Compound	Symmetry	System	Functional	Remark	Result
TiAgAl3	P3m1, trigonal	-	r²SCAN	-	density of states within about 0.4 eV of the Fermi level 0.568 states/eV per atom
Sr2RuCoSi2	P-4m2, tetragonal	neutral Si-on-Co antisite defect, 24-atom cell, μi = μi(pure element)	r²SCAN	-	formation energy 1.2 eV
MgCu2In	P63/mmc, hexagonal	(10-10)-oriented surface, 11.3-Å-thick slab	r²SCAN	-	work function 3.9 eV
Ba3MoO6	C2/m, monoclinic	(010)-oriented surface, 6.0-Å-thick slab	HISS	-	calculated band gap 4.1 eV
Cd5S2Se3	I-4m2, tetragonal	(100)-oriented surface, 6.3-Å-thick slab	r2SCAN+D3(BJ)	-	surface energy 0.5 J/m²
La2SbSe	R-3m	-	GGA-PBEsol	-	bulk modulus 66 GPa
BaNi2Ga2	Cmcm, orthorhombic	-	r2SCAN+SOC	-	density of states within about 0.4 eV of the Fermi level 0.600 states/eV per atom
isoferroplatinum (FePt3)	-	Sc replacing Pt, Sc doping level: 8.33%	r²SCAN	not the ground state	lattice constant a 3.907 Å; mean distance from the doped site to its 12 nearest neighbours 2.782 Å; change in volume per atom 1.294 %
Ba2Sr2SeTe3	Cmmm, orthorhombic	-	PBEsol+D3(BJ)	-	volume 36 Å³ per atom
Ga2Al3P3Sb2	Imm2	-	GGA-PBEsol	-	volume 23 Å³ per atom
trinickel boride (Ni3B)	Cmcm, orthorhombic	(100)-oriented surface, 4.1-Å-thick slab	LDA	-	density of states within about 0.2 eV of the Fermi level 1.252 states/eV per atom
HfTiN2	R-3m, rhombohedral	(11-20)-oriented surface, 4.6-Å-thick slab	PBEsol+DMFT	-	largest lasting moment of a d shell in the paramagnet 0.183 μB; largest instantaneous moment of a d shell 1.474 μB; mass enhancement of the quasiparticles 1.129